VTaO<sub>4</sub> in I4<sub>1</sub>md, #109
functional: r2SCAN+U
electron band mass: 4.00 mₑ

GaPtMg<sub>2</sub>O<sub>6</sub> in R3, #146
functional: r²SCAN
magnetisation μ<sub>0M</sub>: 0.10 T
electron spin polarisation at ε<sub>F</sub>: -47 %

AgMnLa<sub>2</sub>As<sub>2</sub>O<sub>2</sub> in P-4m2, #115
functional: HSE06
computed spin-resolved band gap (one channel): 1.88 eV

Fe<sub>2</sub>MgSbO<sub>6</sub> in P1, #1
functional: r2SCAN+U
bulk-to-shear modulus ratio: 2.30
longitudinal elastic wave velocity (v<sub>l</sub>): 7.10 km s⁻¹
sound velocity v<sub>T</sub> (shear mode): 3.73 km s⁻¹
mean acoustic wave velocity: 4.17 km s⁻¹
Debye temperature: 561 K
theoretical minimum κ<sub>L</sub>: 1.7 W/m·K